Calculated properties

formula  space group  system  theory  remark  result
O-atom loss on electron ionization of gaseous CH2FO (products: CH2F⁺ + O + 2 e⁻)  -  parent molecule: fluoromethoxy radical  r2SCAN-D4//ωB97X-D3(BJ)  not checked against measurements  thermochemical threshold Eth(0 K) 13.72 eV
gaseous ScMe  -  name: methylscandium  ωB97M-V without VV10//ωB97X-D3(BJ)  spin-contaminated  permanent electric dipole moment 1.30 D
an isolated pair of neutral I and Cs atoms  -  lowest electronic state found, relative to the separate atoms  scalar-relativistic CCSD(T)  not checked against measurements  pair potential V(r) at r = 1.4 Å 87.00 eV; pair potential V(r) at r = 1.5 Å 62.92 eV; pair potential V(r) at r = 1.6 Å 45.59 eV; pair potential V(r) at r = 1.8 Å 24.29 eV; pair potential V(r) at r = 2 Å 12.12 eV; pair potential V(r) at r = 2.2 Å 4.961 eV
perovskite SrTiO3 with 4 Ca for Sr in 8 formula units  -  one quasi-random cell, (001) film at -3% biaxial strain, space group P42mc, pseudocubic axes a ≤ b  LDA  the same calculation in r2SCAN+rVV10 missed its lab check; the perovskite cell's tilts and polarity may come from its cation order; for one orientation of the dopants; the cell is polar, so this may be a frozen ferroelectric's response; r2SCAN+rVV10 missed a lab check of how strain shifts anatase's soft mode; omits the quantum motion that keeps real SrTiO3 non-polar  soft-mode frequency ωs in the a direction 92 cm-1; soft phonon frequency for polarization along b 92 cm-1; soft-mode frequency ωs in the c direction 60 cm-1; fraction of the a-axis ionic permittivity due to the soft mode 0.19; relative weight of the soft mode in the phonon part of the permittivity (E ∥ b) 0.19; soft-mode fraction of the ionic dielectric tensor component ε_ion,cc 0.51
amorphous InGaZnO4  -  O atom (bonded to 3 In and 1 Zn; 2.75 Å from the defect) at an O vacancy (charge 0; the missing O was bonded to 2 In and 2 Zn; nearest metals In at 1.7 Å, Zn at 1.8 Å, In at 2.4 Å, Ga at 3.0 Å and Zn at 3.5 Å)  r²SCAN  not checked against measurements; a learned potential made the glass; includes a lasting rearrangement of the glass; with the core hole its sign may differ  O 1s XPS binding energy shift (initial-state approximation) referenced to the mean of all O sites in the defect-free film -0.30 eV; initial-state O 1s core-level binding energy shift relative to the same atom in the defect-free structure -0.13 eV
amorphous Ta2O5 film surface with an areal OH density of 4.7/nm²  -  reaction O-H* + MoO2Cl2 → O-MoO2Cl* + HCl, A = 1.27 nm², P = 10 Pa  transition-state theory on optB88-vdW//r2SCAN+rVV10  r2SCAN+rVV10 missed its lab check on sticking probabilities; a higher saddle may lie on the way; a lower path may exist; a proton moves first, over the path's highest saddle; includes a surface proton's move; one patch of a glass that a learned potential made; other bonds change too; the slab has a lower form; with estimated vibrations  Arrhenius parameter Ea for the rate constant from the adsorbed state at 250 °C 0.33 eV; log10(k/s⁻¹) from the adsorbed state at 250 °C 9.6
initially bare Ni(100), after adsorbing 12.5 S per nm²  -  0.96 nm² cell  r2SCAN+rVV10  a rebuilt layer, which a real surface needn't reach; this coverage is unstable against its neighbours, or a lower structure was missed  number of broken back bonds per cell 12
Ir  Fm-3m  Al-C pair (Al on Ir's site and interstitial C), 108-site supercell, 3.40 Å apart, sharing 3 host neighbours, C beside 6 Ir  r²SCAN  not checked against measurements; the interaction reaches far, so further shells and periodic images may matter  Eb (positive if bound) 0.172 eV